Simulation summary

We ran r²SCAN on an O atom (bonded to 3 In and 1 Zn; 3.56 Å from the defect) at an O vacancy holding two H (charge 0; as two H on metals; the missing O was bonded to 3 In and 1 Zn; nearest metals In at 1.8 Å, Zn at 2.0 Å, In at 2.2 Å, In at 2.6 Å and Ga at 3.5 Å) in amorphous InGaZnO4 (remark: such values missed their lab check; a learned potential made the glass; includes a lasting rearrangement of the glass) and found that its ¹⁷O quadrupole coupling constant (C_Q) is -1.80 MHz and its asymmetry parameter η of the electric field gradient tensor is 0.89.